First-principles data

A (001)-oriented surface of CaGe (space group Cmcm, #63) (11.8 Å film) was studied in SevenNet-0 (machine-learned potential), where its surface energy γ equals 0.68 J/m².